Calculated properties

DFT (r2SCAN) gives La2Th5O13 in R3m a hole mass (in the ab plane) of 2.6 m_e.